Q: What does hybrid DFT (HSE06) give for the (100) facet of AuAgIn (P4/nmm) (8.9 Å thick film) (remark: doubtful)?
A: The DOS near EF (about ±0.2 eV) is 0.252 states/eV per atom.

Q: What does hybrid DFT (HSE06) give for the (100) facet of LaPdGe2Si (I4mm) (6.7 Å thick film)?
A: The DOS near EF (about ±0.2 eV) is 0.475 states/eV per atom.

Task: estimate the DFT (r2SCAN) result for the (110) facet of HfRhPdSn (F-43m) (4.6 Å thick film).
Answer: DOS near EF (about ±0.2 eV) 0.708 states/eV per atom

Task: estimate the DFT (LDA) result for the (100) facet of CaPdPtGe2 (P4/nmm) (8.6 Å thick film).
Answer: DOS near EF (about ±0.2 eV) 0.547 states/eV per atom

Q: What does HSE12s give for the (10-10) facet of Sc4RhInGa2 (R-3m) (5.5 Å thick film)?
A: The DOS near EF (about ±0.2 eV) is 0.522 states/eV per atom.

Q: What does hybrid DFT (HSE06) give for the (101) facet of Ca2ScPd3 (P4/mmm) (9.6 Å thick film)?
A: The DOS near EF (about ±0.2 eV) is 0.453 states/eV per atom.

Q: What does hybrid DFT (HSE06) give for the (10-10) surface of Pd6InBi2 (P-62m) (6.5 Å film)?
A: The DOS near EF (about ±0.2 eV) is 0.355 states/eV per atom.

Q: What does DFT (PBEsol) give for the (11-20) facet of TiCu2Al4 (R3m) (4.2 Å thick film)?
A: The DOS near EF (about ±0.2 eV) is 0.696 states/eV per atom.